First-principles data

CaYCuTeS2 (Cmcm) (at 600 K) was studied in r2SCAN, where its frequency below which heat is carried in 100 nm grains (50%) equals 51 cm-1 and its frequency below which heat is carried in 100 nm grains (90%) equals 129 cm-1.